Simulation summary

Task: estimate the r2SCAN result for Sn2GaMgBa (I-4m2, tetragonal).
Answer: density of states within about 0.2 eV of the Fermi level 0.444 states/eV per atom

Q: What does r2SCAN give for Ga2Al2ScN5 (R3m, rhombohedral)?
A: The lowest optical phonon at the zone centre (negative if imaginary) is 78.77 cm⁻¹, the mean electronic relative permittivity is 5.256, the long-wavelength refractive index (mean over directions) is 2.293 and the birefringence (extraordinary less ordinary index) is -0.063.

Task: estimate the LDA result for Al5Ga2P4Sb3 (R3m, rhombohedral) (under biaxial strain of +1.5% in the (11-20) plane).
Answer: calculated band gap 0.00 eV

Q: What does LDA give for CdZn3Se3Te (Cm) (remark: doubtful: the gap is so narrow that the bands may be inverted)?
A: The electron effective mass is 0.07 electron masses.

Task: estimate the PBEsol result for TiMoCo6 (P4/mmm).
Answer: bulk modulus 266 GPa

Task: estimate the PBEsol result for Ba2TiS2Te2 (I4/mmm).
Answer: bulk modulus 50 GPa

Task: estimate the r2SCAN result for AgPd6Pt (Fm-3m, cubic).
Answer: density 12.88 g/cm³, mean distance to the nearest neighbour 2.779 Å, lattice constant a 7.860 Å and mean distance from the Ag site to its 12 nearest neighbours 2.779 Å

Task: estimate the r2SCAN+rVV10 result for Bi2Ca3Se6 (R-3m, rhombohedral) (remark: without LO-TO splitting).
Answer: highest zone-center phonon 262 cm⁻¹